| Crystal | Symmetry | Theory | Electron DOS effective mass [m0] | Effective density of states in the conduction band at room temperature [per cm³] | E_CB2 − E_CB1 [eV] | Hole effective mass [m0] | mdh* [m0] | Effective density of states for holes at room temperature [per cm³] |
|---|---|---|---|---|---|---|---|---|
| AlCaFO4Si | C2/c | DFT (r2SCAN) | 0.50 | 8.9e+18 | 1.53 | 3.8 | 3.8 | 1.9e+20 |